1. dissociative electron attachment to gas-phase GeH2F2 yielding GeHF2⁻ + H: B2GP-PLYP-D3(BJ)//ωB97X-D3(BJ) (remark: not checked against measurements) minimum energy thermochemically required for the reaction at 0 K 0.92 eV
2. the gas-phase dissociative electron attachment e⁻ + GeMe(NH2)3 → Ge(NH2)3 + CH3⁻: r²SCAN-D4//ωB97X-D3(BJ) (remark: not checked against measurements) minimum energy thermochemically required for the reaction at 0 K 3.11 eV
3. gas-phase ion-pair formation e⁻ + IrMe(CO)3 → Ir(CO)3⁻ + CH3⁺ + e⁻: PBE0-D3(BJ)//ωB97X-D3(BJ) (remark: not checked against measurements) minimum energy thermochemically required for the reaction at 0 K 10.14 eV
4. dissociative electron attachment to gas-phase RuFCl2 yielding RuCl2⁻ + F: PBE0-D3(BJ)//ωB97X-D3(BJ) (remark: not checked against measurements) minimum energy thermochemically required for the reaction at 0 K 0.79 eV
5. gas-phase reaction e + SiF3(O2CH) → SiF2(O2CH) + F⁺ + 2e: ωB97M-V//ωB97X-D3(BJ) (remark: not checked against measurements) minimum energy thermochemically required for the reaction at 0 K 24.22 eV
6. dissociative electron attachment to gas-phase GeH(OH) yielding Ge(OH)⁻ + H: ωB97M-V//ωB97X-D3(BJ) (remark: not checked against measurements) minimum energy thermochemically required for the reaction at 0 K 2.31 eV
7. gas-phase DEA reaction AlCl(NCO) + e⁻ → Al(NCO) + Cl⁻: CCSD(T)//ωB97X-D3(BJ) (remark: not checked against measurements) minimum energy thermochemically required for the reaction at 0 K -0.51 eV
8. gas-phase dissociative electron attachment e⁻ + InH(NEt2) → InH + NEt2⁻: B2GP-PLYP-D3(BJ)//ωB97X-D3(BJ) (remark: not checked against measurements) minimum energy thermochemically required for the reaction at 0 K 0.45 eV
9. gas-phase dissociative electron attachment e⁻ + SiEt3Cl → SiEt2Cl + C2H5⁻: r²SCAN-D4//ωB97X-D3(BJ) (remark: not checked against measurements) minimum energy thermochemically required for the reaction at 0 K 3.87 eV
10. gas-phase electron-impact dissociative ionization e + CuCl(N2) → Cu(N2)⁺ + Cl + 2e: PBE0-D3(BJ)//ωB97X-D3(BJ) (remark: not checked against measurements) minimum energy thermochemically required for the reaction at 0 K 11.60 eV
11. the gas-phase dissociative electron attachment e⁻ + YCl3(SMe2) → YCl3⁻ + Me2S: ωB97M-V//ωB97X-D3(BJ) (remark: not checked against measurements) minimum energy thermochemically required for the reaction at 0 K -0.19 eV
12. dipolar dissociation (DD) channel e⁻ + ZrF(NH2) → F⁻ + [Zr(NH2)]⁺ + e⁻ (gas phase): r²SCAN-D4//ωB97X-D3(BJ) (remark: not checked against measurements; a ground state's spin is unsure) minimum energy thermochemically required for the reaction at 0 K 9.46 eV
13. gas-phase electron-impact dissociative ionization InH(OH2) + e⁻ → H2O⁺ + InH + 2e⁻: CCSD(T)//ωB97X-D3(BJ) (remark: not checked against measurements) minimum energy thermochemically required for the reaction at 0 K 12.78 eV
14. gas-phase electron-impact dissociative ionization e + InH2I → InHI⁺ + H + 2e: r²SCAN-D4//ωB97X-D3(BJ) (remark: not checked against measurements) minimum energy thermochemically required for the reaction at 0 K 9.91 eV
15. gas-phase dissociative ionization e⁻ + MoCp2F → MoCpF⁺ + Cp + 2 e⁻: B2GP-PLYP-D3(BJ)//ωB97X-D3(BJ) (remark: not checked against measurements) minimum energy thermochemically required for the reaction at 0 K 10.25 eV
16. gas-phase dissociative ionization e⁻ + Et2S2 → CH3CH2S⁺ (rearranged) + CH3CH2S + 2 e⁻, parent molecule: diethyl disulfide: CCSD(T)//ωB97X-D3(BJ) (remark: not checked against measurements) minimum energy thermochemically required for the reaction at 0 K 9.97 eV